Q: What does r²SCAN give for the recoil ejection of SiBr3 from the surface of initially bare Si(100), with buckled dimers (p(2×2)), then modified (added Br: 10.2 per nm²) (kick along the outward normal to the group SiBr3 as a whole, which has 1 Si-Si bond to the surface and whose Si lies 1.15 Å below the highest atom, 1.18 nm² cell at 0 K) (remark: Bader's method divides the host's own bonds unreliably)?
A: The Bader charge of the kicked Si (before the kick) is 1.81 e and the mean Bader charge of the Si bonded to it (before the kick) is 0.18 e.